Computed values

[r2SCAN] Zn-doped GaSe (10^17.45 cm⁻³) grown at 750 °C with an anion share of 1: log10 of the holes per cm³ = 16.91, log10 of the solubility per cm³ = 17.93, supersaturation = -0.175 eV